Simulation summary

Bi2TeI (space group R-3m) by r2SCAN+rVV10 → energy of formation -0.30 eV per atom
rhombohedral ZrTaN₂ (space group R-3m) by r²SCAN → energy of formation -1.47 eV per atom
trigonal Pa₂SnO₆ (space group P-31m) by r2SCAN+rVV10 → energy of formation -3.11 eV per atom
trigonal MoSeS (space group P-3m1) by HSE06+D3 → energy of formation -0.86 eV per atom
hexagonal ReBeB₂ (space group P-6m2) by r²SCAN → energy of formation -0.20 eV per atom
cubic Na₂PdCuH₆ (space group Fm-3m) by r²SCAN → energy of formation -0.20 eV per atom
rhombohedral CaNH (space group R3m) by r2SCAN+rVV10 → energy of formation -0.94 eV per atom
monoclinic VMoS₃ (space group P2₁/m) by r²SCAN → energy of formation -1.05 eV per atom
orthorhombic InI (space group Cmcm) by r2SCANh → energy of formation -0.56 eV per atom [measured: formation enthalpy = -116.3 kJ/mol (298 K)]
rhombohedral LaAuAl₄Si₂ (space group R-3m) by r²SCAN → energy of formation -0.48 eV per atom
AgAuO3 (space group Cc) by r2SCAN+rVV10 → energy of formation -0.15 eV per atom
rhombohedral NH₃OF₄ (space group R3) by r2SCAN+D4 → energy of formation -1.27 eV per atom
tetragonal Y₂MgTe₂ (space group P4/nmm) by GGA-PBEsol → energy of formation -1.05 eV per atom
monoclinic La₂AcNpO₈ (space group C2/c) by r²SCAN → energy of formation -3.44 eV per atom
tetragonal SrRhPb₃ (space group P4/nmm) by GGA-PBEsol → energy of formation -0.27 eV per atom
tetragonal Zn₄P₂Se (space group I-4m2) by r²SCAN → energy of formation -0.39 eV per atom